Calculated properties

Q: What does DFT-PBE give for trigonal AlGaInP3 in P3m1?
A: The computed smallest direct gap is 0.982 eV.